Calculated properties

Task: estimate the r2SCAN result for cubic CrFe4Pd (F-43m).
Answer: ε2 at 0.5 eV excluding the intraband (Drude) term 21, ε2 at 0.75 eV excluding the intraband (Drude) term 62, ε2 at 1 eV excluding the intraband (Drude) term 59, ε2 at 1.25 eV excluding the intraband (Drude) term 45, ε2 at 1.5 eV excluding the intraband (Drude) term 34 and ε2 at 2 eV excluding the intraband (Drude) term 22

Task: estimate the r2SCAN result for tetragonal Ag3MnPd4 (I4/mmm).
Answer: ε2 at 0.5 eV excluding the intraband (Drude) term 28, ε2 at 0.75 eV excluding the intraband (Drude) term 31, ε2 at 1 eV excluding the intraband (Drude) term 23, ε2 at 1.25 eV excluding the intraband (Drude) term 20, ε2 at 1.5 eV excluding the intraband (Drude) term 20 and ε2 at 2 eV excluding the intraband (Drude) term 19

Q: What does r2SCAN give for orthorhombic Ag3BaCa (Cmcm)?
A: The ε2 at 3 eV excluding the intraband (Drude) term is 3.8 and the ε2 at 5 eV excluding the intraband (Drude) term is 3.3.

Q: What does r2SCAN give for Ni8AlGe2 (Immm)?
A: The ε2 at 3 eV excluding the intraband (Drude) term is 9.0 and the ε2 at 5 eV excluding the intraband (Drude) term is 7.7.

Q: What does r2SCAN give for SrCaSi2 (Pmc21)?
A: The ε2 at 0.5 eV excluding the intraband (Drude) term is 6.8, the ε2 at 0.75 eV excluding the intraband (Drude) term is 10, the ε2 at 1 eV excluding the intraband (Drude) term is 12, the ε2 at 1.25 eV excluding the intraband (Drude) term is 9.7, the ε2 at 1.5 eV excluding the intraband (Drude) term is 6.1 and the ε2 at 2 eV excluding the intraband (Drude) term is 13.

Q: What does r2SCAN give for tetragonal Au2CaGaGe (P4/nmm)?
A: The ε2 at 0.5 eV excluding the intraband (Drude) term is 51, the ε2 at 0.75 eV excluding the intraband (Drude) term is 42, the ε2 at 1 eV excluding the intraband (Drude) term is 23, the ε2 at 1.25 eV excluding the intraband (Drude) term is 17, the ε2 at 1.5 eV excluding the intraband (Drude) term is 13 and the ε2 at 2 eV excluding the intraband (Drude) term is 14.

Q: What does r2SCAN give for ThCd2Pb (P4/mmm)?
A: The ε2 at 3 eV excluding the intraband (Drude) term is 10 and the ε2 at 5 eV excluding the intraband (Drude) term is 9.5.

Q: What does r2SCAN give for rhombohedral GaLa4Zn2 (R-3m)?
A: The ε2 at 0.5 eV excluding the intraband (Drude) term is 88, the ε2 at 0.75 eV excluding the intraband (Drude) term is 44, the ε2 at 1 eV excluding the intraband (Drude) term is 29, the ε2 at 1.25 eV excluding the intraband (Drude) term is 30, the ε2 at 1.5 eV excluding the intraband (Drude) term is 29 and the ε2 at 2 eV excluding the intraband (Drude) term is 19.